cubic rocksalt (B1) GaN with strontium and tin substituting 4.17% and 4.17% of the cations, respectively (stress-free, one quasi-random Ga44Sr2Sn2N48 cell) was studied in r2SCAN+rVV10, where its volume per cation site equals 19.64 Å³. Within r2SCAN+rVV10, beryllium-doped HfO2 in the polar Pca2_1 phase, Be on 3.12% of cation sites with compensating V_O on 1.56% of O sites (clamped to the polar phase's (111) plane at 0% biaxial strain, in its own lowest orientation, one quasi-random Hf31BeO63 cell) is found to have a volume per cation site of 33.09 Å³ and an average in-plane stress (positive = tensile, negative = compressive) of -0.3 GPa. Cr:Hf0.5Zr0.5O2 in the antipolar Pbca phase, 12.5 cation% Cr, with compensating V_O on 3.12% of O sites (stress-free, one quasi-random Hf14Zr14Cr4O62 cell) was studied in r2SCAN+rVV10, where its volume per cation site equals 32.68 Å³ and its overall spin moment of the cell obtained from a parallel-spin initial guess equals 12 Bohr magnetons. Within r2SCAN+rVV10, aluminum-doped Hf0.75Zr0.25O2 in the polar Pca2_1 phase, Al on 6.25% of cation sites with compensating V_O on 1.56% of O sites (stress-free, one quasi-random Hf23Zr7Al2O63 cell) is found to have a volume per cation site of 33.03 Å³ and a d_polar, anion average, referenced to fluorite sites of 0.240 Å. Sr/Ti co-substituted AlN in the layered hexagonal phase, kept flat, with cation-site fractions of 25% and 25%, respectively (stress-free, one quasi-random Al24Sr12Ti12N48 cell) was studied in r2SCAN+rVV10, where its volume per cation site equals 25.14 Å³ and its c/a ratio equals 1.278. Within r2SCAN+rVV10, anion-substituted WZ ZnO ([S] = 8.33% of anions) (stress-free, Zn48O44S4 cell, lowest unconstrained path found for polarization reversal in 48 formula units) is found to have a volume per cation at the transition state of 24.90 Å³, a ratio of lattice constants c/a at the transition state of 1.607 and a calculated E_gap (at the transition state) of 1.28 eV. Within r2SCAN+rVV10, polar orthorhombic (Pca21) HfO2 with N on 3.12% of the anion sites and compensating vacancies on 1.56% of the O sites ((111) film at 0% biaxial strain, Hf32O61N2 cell, uniform polarization reversal with oxygen crossing the cation planes, through Pbcm) is found to have a volume per cation at the transition state of 32.81 Å³ and a calculated E_gap (at the transition state) of 3.15 eV. (Zn, W):ZrO2, antipolar orthorhombic Pbca, Zn/(all cations) = 3.12%, W/(all cations) = 3.12% (stress-free, one quasi-random Zr30ZnWO64 cell) was studied in r2SCAN+rVV10, where its volume per cation site equals 33.46 Å³. polar orthorhombic (Pca21) HfO2 with Gd on 12.5% of the cation sites and compensating vacancies on 3.12% of the O sites ((001) film at +2% biaxial strain, one quasi-random Hf28Gd4O62 cell, lowest unconstrained path found for polarization reversal in 32 formula units) was studied in r2SCAN+rVV10 (remark: 4f levels left out), where its volume per cation at the transition state equals 35.05 Å³ and its calculated E_gap (at the transition state) equals 4.26 eV. planar-constrained hexagonal h-Al0.75Sc0.25N doped with Hf on 6.25% of cation sites and charge-balanced by 2.08% cation vacancies (clamped to the wurtzite phase's (0001) plane at 0% biaxial strain, one quasi-random Al32Sc12Hf3N48 cell) was studied in r2SCAN+rVV10, where its volume per cation site equals 20.86 Å³, its c/a ratio equals 1.373 and its average in-plane stress (positive = tensile, negative = compressive) equals -21.0 GPa. Within r2SCAN+rVV10, Ge-substituted Pca2₁ Hf0.75Zr0.25O2, 6.25% of cation sites (stress-free, one quasi-random Hf23Zr7Ge2O64 cell, uniform polarization reversal with the polar and spacer layers swapping roles) (remark: another path to the same state is lower) is found to have a volume per cation at the transition state of 34.95 Å³ and a calculated E_gap (at the transition state) of 4.78 eV. Within r2SCAN+rVV10, wurtzite-type GaN with zinc substituted on 8.33% and zirconium on 8.33% of the cation sites ((0001) film at +2% biaxial strain, one quasi-random Ga40Zn4Zr4N48 cell, uniform polarization reversal through the layered hexagonal structure) is found to have a volume per cation at the transition state of 22.71 Å³, a ratio of lattice constants c/a at the transition state of 1.475 and a calculated E_gap (at the transition state) of 1.80 eV. polar Pca2₁ HfO2 with cation-site fractions of 6.25% Al and 3.12% W (stress-free, one quasi-random Hf29Al2WO64 cell, uniform polarization reversal with the polar and spacer layers swapping roles) was studied in r2SCAN+rVV10, where its volume per cation at the transition state equals 34.57 Å³ and its calculated E_gap (at the transition state) equals 3.23 eV. Within r2SCAN+rVV10, scandium-doped HfO2 in the polar Pca2_1 phase, Sc on 6.25% of cation sites with compensating V_O on 1.56% of O sites ((111) film at 0% biaxial strain, one quasi-random Hf30Sc2O63 cell, lowest unconstrained path found for polarization reversal in 32 formula units) is found to have a volume per cation at the transition state of 33.51 Å³ and a calculated E_gap (at the transition state) of 3.98 eV. layered hexagonal (held flat) AlN with Mg on 16.7% of the cation sites and Si on 16.7% of the cation sites (clamped to the wurtzite phase's (0001) plane at +2% biaxial strain, one quasi-random Al32Mg8Si8N48 cell) was studied in r2SCAN+rVV10, where its volume per cation site equals 18.88 Å³, its c/a ratio equals 1.357 and its average in-plane stress (positive = tensile, negative = compressive) equals -18.5 GPa. Al/H co-substituted polar orthorhombic HfO2, Al at 6.25% of the cation sublattice and H at 3.12% of the anion sublattice (stress-free, one quasi-random Hf30Al2O62H2 cell, uniform polarization reversal with the polar and spacer layers swapping roles) was studied in r2SCAN+rVV10 (remark: another path to the same state is lower), where its volume per cation at the transition state equals 34.63 Å³ and its calculated E_gap (at the transition state) equals 4.97 eV.